Task: estimate the DFT-LDA result for Sn substituting for Sb in TiSb2 (space group I4/mcm) (1 in 16) (remark: doubtful: the average over energy may be far from the value at the Fermi level itself, and can even change the other way).
Answer: DOS near EF (about ±0.4 eV) 0.424 states/eV per atom

Q: What does DFT (PBE) give for F substituting for N in Ta6CN2 (space group P-31m) (1 in 6)?
A: The a is 5.378 angstrom, the c-axis lattice parameter is 4.962 angstrom, the average nearest-neighbor distance at the 6-coordinate dopant site is 2.306 angstrom and the atomic volume change ΔΩ/Ω0 is 1.522 %.

Task: estimate the DFT (PBE) result for the (010) surface of MgZn2O3 (space group Imm2) (19.4 Å film).
Answer: VBM depth below vacuum 6.16 eV

Q: What does DFT (PBE) give for ZnCd2WN4 (space group Pc) (remark: doubtful: it includes the strain energy of another functional's geometry)?
A: The formation energy per atom is -0.05 eV per atom.

Q: What does DFT-LDA give for the (100) surface of CaMnSi (space group P4/nmm) (7.9 Å film)?
A: The magnetic moment per atom is 0.73 Bohr magnetons per atom.

Q: What does MACE-MPA-0+D3(BJ) (machine-learned potential) give for a Pb_Ga center in ordered In0.5Ga0.5Se (space group P-6m2, No. 187) (1 out of 8)?
A: The substitutional energy is 1.11 eV.

Task: estimate the DFT (PBE) result for Cu substituting for Fe (site 3 of 4) in Fe7Co4Ni3 (space group P4/mmm) (14.3% Cu).
Answer: DOS near EF (about ±0.4 eV) 0.909 states/eV per atom, spin polarization near EF -63.43 %, total spin magnetic moment of the cell 24.97 Bohr magnetons and maximum atom-resolved spin moment 2.762 Bohr magnetons

Task: estimate the PBE+D3(BJ) result for a freestanding sheet of zirconium tin selenide (ZrSn3Se8) (space group P-3m1, No. 164) (2 monolayers) (remark: doubtful: the gap is so narrow that the bands may be inverted).
Answer: electron band mass 0.37 m₀